1. the reaction CH3C(O)NCH2* → CH3C(O)NCH* + H* on Ru(10-15): rev-vdW-DF2 length of the breaking C-H bond in the transition state 1.61 Å, abs(ν<sub>imag</sub>) at the TS, rigid slab 806 cm^-1, Bader charge on the adsorbate in the transition state (net) -0.82 e, E<sub>ZPE</sub>(TS) − E<sub>ZPE</sub>(IS) -0.14 eV